Simulation summary

Within HSE06, ordered Sr2.5Ca1.5NiS6 (space group No. 155) is found to have a m_e* of 0.48 m_0.

VNi5 (space group No. 12) was studied in HSE06, where its DOS near E_F (about ±0.2 eV) equals 0.525 states/eV per atom.